DFT (r2SCAN) gives B6MgNb2 [P6/mmm] a volume of 9.2 Å3/atom.

DFT (r2SCAN) gives the (221) facet of InPd [Pm-3m] a surface energy γ of 1.03 J m-2.

r2SCAN+rVV10 predicts that Ba2GeTe4 [P21/m] has a mass density of 5.37 g/cc, an energy above the lowest-energy combination of other phases of 33 meV per atom and an E_coh of 3.87 eV/atom.

r2SCAN+rVV10 predicts that C6F26IrO6Sb4V [P1] (remark: the magnetic order is undecided) has a maximum local magnetic moment of 1.27 μB, a saturation magnetic polarisation Js of 0.04 T and a lowest energy among non-FM spin configurations, referenced to FM of 0.0 meV per magnetic atom.

DFT (PBEsol) gives HfRh [Pm-3m] a modulus of elasticity in shear of 27 GPa and an elastic modulus of 76 GPa.

DFT (r2SCAN) gives Cu4Ag3 [I4/mmm] a formation enthalpy of 0.06 eV/atom.

evGW0 from r2SCAN gives SSb2Te2 [R-3m] a minimum vertical QP gap in eigenvalue-only self-consistent GW with fixed W (evGW0) of 0.51 eV.

DFT (PBEsol) gives Nb8O14Sr [Pbam] a mass density of 6.29 g/cc and an energy above the lowest-energy combination of other phases of -22 meV per atom.

G0W0 from r2SCAN predicts that RbClF [P4/mmm] has a computed electronic energy gap Eg in the G0W0 approximation of 6.42 eV.

r2SCAN+rVV10 gives the (10-1) facet of B6Ba3F2O11 [P21] (remark: from the mean of two faces 1.1 eV apart; about 0.7 eV more on a face of like energy) a semi-local DFT electron affinity (EA) of 0.37 eV and an ionization potential (semilocal DFT) of 6.26 eV.

DFT (r2SCAN) predicts that the (332) facet of CuTa2 [I4/mcm] has a surface energy γ of 2.63 J m-2.

DFT (PBEsol) gives a neutral vacancy on the N sublattice in La3N3Ni2Si2 [I4/mmm] a vacancy-induced change in total magnetic moment of 1 μB.